Hf2GaGe [P21/m, No. 11] was studied in DFT (r2SCAN), where its field gradient Vzz (Ga) equals -4.88 ×10²¹ V/m², its field gradient's asymmetry (Ga) equals 0.22, its quadrupole coupling size (Ga) equals 20.2 MHz, its highest NQR line (Ga) equals 10.2 MHz, its field gradient Vzz (Ge) equals -3.96 ×10²¹ V/m² and its field gradient's asymmetry (Ge) equals 0.55.
Within DFT (r2SCAN), Rb2CmNb2O7 [Cmcm] is found to have a field gradient Vzz (Rb) of 2.51 ×10²¹ V/m², a field gradient's asymmetry (Rb) of 0.55, a quadrupole coupling size (Rb) of 8.09 MHz, a highest NQR line (Rb) of 4.24 MHz, a field gradient Vzz (Nb) of -3.24 ×10²¹ V/m² and a field gradient's asymmetry (Nb) of 0.39.
Ni2W(CN)8 [I4/mcm, No. 140] was studied in DFT (r2SCAN), where its field gradient Vzz (Ni) equals -19.4 ×10²¹ V/m², its field gradient's asymmetry (Ni) equals 0.00, its quadrupole coupling size (Ni) equals 75.9 MHz, its highest NQR line (Ni) equals 38.0 MHz, its field gradient Vzz (W) equals -20.7 ×10²¹ V/m² and its field gradient's asymmetry (W) equals 0.00.
Within DFT (r2SCAN), Tb3CoGaS7 [P63, No. 173] is found to have a field gradient Vzz (Co) of -9.86 ×10²¹ V/m², a field gradient's asymmetry (Co) of 0.31, a quadrupole coupling size (Co) of 100 MHz, a highest NQR line (Co) of 21.3 MHz, a field gradient Vzz (Ga) of -0.32 ×10²¹ V/m² and a field gradient's asymmetry (Ga) of 0.20.
Within DFT (r2SCAN), MgTiNi2Bi2 [I-42d, No. 122] is found to have a field gradient Vzz (Bi) of -9.17 ×10²¹ V/m², a field gradient's asymmetry (Bi) of 0.63, a quadrupole coupling size (Bi) of 93.6 MHz and a highest NQR line (Bi) of 15.1 MHz.
Within DFT (r2SCAN), ZnAl3 [Cmmm] is found to have a field gradient Vzz (Zn) of 1.25 ×10²¹ V/m², a field gradient's asymmetry (Zn) of 0.15, a quadrupole coupling size (Zn) of 3.68 MHz and a highest NQR line (Zn) of 1.10 MHz.
Fr2TeBr4Cl2 [I4/mmm, No. 139] was studied in r2SCAN+rVV10, where its field gradient Vzz (Fr) equals -1.85 ×10²¹ V/m², its field gradient's asymmetry (Fr) equals 0.00, its field gradient Vzz (Te) equals 9.69 ×10²¹ V/m², its field gradient's asymmetry (Te) equals 0.00, its field gradient Vzz (Br) equals 36.8 ×10²¹ V/m² and its field gradient's asymmetry (Br) equals 0.03.
Within r2SCAN+rVV10, C13H11CdNO7 [P-1, No. 2] is found to have a field gradient Vzz (N) of -4.94 ×10²¹ V/m², a field gradient's asymmetry (N) of 0.18, a quadrupole coupling size (N) of 2.44 MHz, a highest NQR line (N) of 1.94 MHz, a field gradient Vzz (Cd) of 3.30 ×10²¹ V/m² and a field gradient's asymmetry (Cd) of 0.59.